Calculated properties

compound; space group; system; method; remark; result; measured
orthorhombic Hf2Ti2CN3; Pmmm; -; DFT (PBEsol); without LO-TO splitting; highest zone-center phonon frequency 710 cm⁻¹; -
α-boron; -; (0001) plane strained biaxially by +1.2%; r2SCAN+D4; -; "energy relative to the unstrained cell 3.629 meV/atom; mean in-plane stress, positive in tension 6.566 GPa"; -
cubic YGe3; Pm-3m; -; HSE06 hybrid DFT; without LO-TO splitting; highest zone-center phonon frequency 199 cm⁻¹; -
tetragonal K5CuO2Te; P4/mmm; -; DFT (PBEsol); doubtful; static dielectric constant 7.6; -
Ca2Ga3Si; Cm; -; r2SCAN meta-GGA; -; formation energy -0.49 eV per atom; -
Au2InGaSeTe3; P1; at 6 GPa; M08-SO; -; calculated smallest direct gap 2.645 eV; -
orthorhombic Pt4AgTi3Cu2; Pmmm; -; MS-PBEl; -; density of states within about 0.4 eV of the Fermi level 0.638 states/eV per atom; -
orthorhombic PtO2F; C222_1; -; r2SCAN meta-GGA; -; formation energy -0.39 eV per atom; -
LaNi5Al2; I4/mmm; -; r2SCAN meta-GGA; -; lowest optical phonon at the zone centre (negative if imaginary) 77.07 cm⁻¹; -
Rh3Cd2Sb; P-3m1; -; HSE06 hybrid DFT; -; lowest optical phonon at the zone centre (negative if imaginary) 84.45 cm⁻¹; -
In3BN4; P-43m; -; GFN1-xTB (tight binding); -; lowest optical phonon at the zone centre (negative if imaginary) 100.3 cm⁻¹; -
tetragonal Pb4CdTe5; I4/m; -; PET-OMat-S (machine-learned potential); without LO-TO splitting; highest zone-center phonon frequency 101 cm⁻¹; -
orthorhombic Nb5Zn; Cmmm; -; OFR2; -; calculated band gap 0.00 eV; -
L12-ordered Au3Cu; -; shear strain of +3.6% between the [110] and [001] directions; EAM (force field); -; "energy relative to the unstrained cell 3.100 meV/atom; shear stress 1.800 GPa"; -
hexagonal zirconium diselenide (ZrSe2); P6_3/mmc; -; r2SCAN+D3(BJ); -; "density 5.387 g/cm³; mean distance to the nearest neighbour 2.709 Å; lattice constant a 3.692 Å; lattice constant c 13.02 Å; shortest distance from Zr to another atom 2.709 Å"; ZrSe2 (P-3m1): density = 5.47 g/cm³
stannite CuMn2InSe4; -; (001) plane strained biaxially by -1.5%; r2SCAN+rVV10; -; calculated band gap 1.22 eV; -